First-principles data

C12H8CoCuN8O4 (space group #15) by r2SCAN+rVV10 → magnetisation 0.11 T